[HSE06] CoNi₂Al₂(001) slab in I4/mmm, 14.4 Å thick layer (remark: doubtful: it includes the strain energy of another functional's geometry): surface formation energy = 2.29 J/m²
[HSE06] Mn₂CoNi in C2/m: density of electronic states g(E) within roughly 0.4 eV on either side of the Fermi level = 0.581 states/eV per atom
[HSE06] gallium monosulfide (GaS) in Pnnm, neutral S vacancy (VS), supercell of 64 atoms, under sulfur-rich conditions (remark: doubtful: it includes the strain energy of another functional's geometry): formation energy E_f = 2.86 eV
[AM05] Sn₂Ge₅Si₅ in P4̄m2, Sb atom occupying a Sn lattice site (SbSn), 1 in every 4 substituted (remark: doubtful: it includes the strain energy of another functional's geometry): energy of substitution = 0.67 eV
[PBEsol] Sr₂N₂F(010) slab in C2/c, 8.4 Å thick layer: density of electronic states g(E) within roughly 0.2 eV on either side of the Fermi level = 0.578 states/eV per atom
[rVV10] GeGaSbSe in P3m1 (remark: doubtful: it relaxed to a cell whose proportions differ from the given one's by over 8%): bulk modulus K = 33 GPa
[r2SCAN] Ca₆FeN₅ in P6₃/mcm, neutral N self-interstitial (Nᵢ), supercell size: 24 atoms: density of electronic states g(E) within roughly 0.4 eV on either side of the Fermi level = 0.188 states/eV per atom, spin polarization near the Fermi level = 82.76 %, cell spin magnetic moment = 5 μB, maximum atom-resolved spin moment = 1.971 μB
[rev-vdW-DF2] PtZn₇ in Fm3̄m: density of electronic states g(E) within roughly 0.4 eV on either side of the Fermi level = 0.265 states/eV per atom
[HSE12s] MgIn₂CuAl₃Ge₂ in Amm2: density of electronic states g(E) within roughly 0.4 eV on either side of the Fermi level = 0.312 states/eV per atom, ΔH_mix relative to Mg₃CuAl₃Ge₂ (P6̄2m) and In₃CuAl₃Ge₂ (P6̄2m) = 13.44 meV/atom
[PBEsol] HfPd6In in P4/mmm, neutral In vacancy, 32-atom cell, from the pure elements: formation energy E_f = 3.72 eV
[HSE12s] BaVAs2O8 in C2/m, (100) surface, 4.1 Å film: calculated band-gap energy = 1.70 eV
[r2SCAN+rVV10] Zn₂MnNbO₆ in P1: electron effective mass m* = 1.04 m_e